SiO2-covered Si3N4, Si dangling bond (backed by three N) with B in place of the Si (charge 0; 6.6 Å into the amorphous Si3N4 from the interface; nearest its centre are B at 0.0 Å, N at 1.5 Å and N at 1.5 Å) in a stack by PBEsol on HSE06 geometries (remark: atoms' shifts narrowly missed their lab check; one small model of the interface) → defect-induced N 1s core-level binding-energy shift without final-state effects, for an individual atom 3.5 Å from the defect centre 0.04 eV
Si3N4/Si(001) interface, N vacancy (charge +1; 3.2 Å into the amorphous Si3N4 from the interface; nearest its centre are Si at 1.5 Å, Si at 1.6 Å and N at 2.3 Å) in a stack by PBEsol on HSE06 geometries (remark: atoms' shifts narrowly missed their lab check; one small model of the interface) → defect-induced initial-state N 1s binding-energy shift for one atom 3.1 Å from the defect center (higher-valued of 2 site types at that distance) 0.67 eV, defect-induced Si 2p core-level binding-energy shift without final-state effects, for an individual atom 3.2 Å from the defect centre 0.18 eV, initial-state ΔBE(N 1s) due to the defect (single atom, lower ΔBE of 2 site types 3.3 Å from defect center) 0.14 eV, defect-induced initial-state N 1s binding-energy shift for one atom 3.3 Å from the defect center (higher-valued of 2 site types at that distance) 0.30 eV
Al0.25Ga0.75N capped with Si3N4 on its polar surfaces, N dangling bond (backed by two Si and one Al) (charge -1; 1.1 Å into the amorphous Si3N4 from the interface at the metal face (0001) of Al0.25Ga0.75N; nearest its centre are N at 0.0 Å, Si at 1.7 Å and Si at 1.7 Å) in a stack by PBEsol on HSE06 geometries (remark: atoms' shifts narrowly missed their lab check; one small model of the interface) → defect-induced N 1s core-level binding-energy shift without final-state effects, for an individual atom 0.0 Å from the defect centre -2.19 eV, initial-state ΔBE(Si 2p) due to the defect (single atom, lower ΔBE of 2 site types 1.7 Å from defect center) -0.90 eV, defect-induced initial-state Si 2p binding-energy shift for one atom 1.7 Å from the defect center (higher-valued of 2 site types at that distance) -0.77 eV, defect-induced Al 2p core-level binding-energy shift without final-state effects, for an individual atom 1.9 Å from the defect centre -0.72 eV, defect-induced N 1s core-level binding-energy shift without final-state effects, for an individual atom 2.7 Å from the defect centre -0.70 eV, defect-induced N 1s XPS binding energy shift in the initial-state approximation, averaged over 2 atoms located 2.8 Å from the center of the defect -0.52 eV
SiO2/GaN(1-100) stack, N vacancy (charge -1; 3.4 Å into the GaN from the interface; nearest its centre are Ga at 1.8 Å, Ga at 1.9 Å and Ga at 1.9 Å) in a stack by PBEsol on HSE06 geometries (remark: atoms' shifts narrowly missed their lab check; one small model of the interface) → defect-induced ΔEB(N 1s) (initial state, averaged over 3 atoms 3.3 Å from the defect center, lower of 2 distinct values there) -0.67 eV, defect-induced initial-state N 1s binding-energy shift averaged over 2 atoms 3.3 Å from the defect center (higher-valued of 2 site types at that distance) -0.55 eV, defect-induced N 1s XPS binding energy shift in the initial-state approximation, averaged over 2 atoms located 3.4 Å from the center of the defect -0.60 eV